First-principles data

When Ti2C (dititanium carbide) in No. 164 is calculated with DFT (r2SCAN), the volume is 13 Å³ per atom.
We ran rVV10 on ordered GaSe0.5S0.5 in No. 12 and found that its energy of formation is -0.6 eV per atom.
We ran DFT (r2SCAN) on Al3AsInNP2 in No. 6 and found that its volume is 19 Å³ per atom.
When LiNCO in Cmcm is calculated with rVV10, the lowest optical phonon at the zone centre (negative if imaginary) is 72.56 cm⁻¹.
When ordered BeMg0.5Cd0.5Se2 in No. 82 is calculated with mBEEF, the hole mass (harmonic mean over directions) is 0.435 m_e.
We ran LAK on AsBiSc2 in No. 166 and found that its density of states within about 0.2 eV of the Fermi level is 0.191 states/eV per atom and its mean Fermi velocity is 6.167 10⁵ m/s.
We ran revTPSS on AlCCo2Fe in No. 123 ((100) plane strained biaxially by +2%, remaining dimensions unchanged) and found that its net moment is 0.3 μB per atom.
We ran hybrid DFT (HSE06) on AlCdCuS3 in No. 8 ((001) in-plane biaxial strain of -2%) and found that its calculated band gap is 1.9 eV.